B2 nickel monosilicide (Pm-3m, cubic) by GGA-PBE (remark: doubtful: it includes the strain energy of another functional's geometry) → E_f -0.26 eV/atom; vs experiment: NiSi (Pnma): formation enthalpy -89.6 kJ/mol (298 K)